{"formula": "YAlO3", "sg": "R-3", "xc": "WC", "remark": "doubtful", "mean electron mass [electron masses]": 2.05}
{"formula": "monoclinic GaAlO3", "sg": "Cm", "xc": "DFT-PBE", "mean electron mass [electron masses]": 0.31}
{"formula": "cubic Cu4ICl3", "sg": "P-43m", "case": "biaxial ε∥ = -3%, (111) plane", "xc": "optB88-vdW", "mean electron mass [electron masses]": 0.21}
{"formula": "cubic SnO2", "sg": "Pa-3", "case": "under 6 GPa pressure", "xc": "DFT-PBE", "mean electron mass [electron masses]": 0.14, "expt.": "SnO2 (P42/mnm) at ambient pressure: electron mass = 0.3 m_e (density-of-states)"}